TmMn2O5 (Pbam): calculated and measured properties

Density: calculated: DFT (r2SCAN) 7.05 g/cm³; r²SCAN+U 6.99 g/cm³ | measured: 6.9 g/cm³ (X-ray)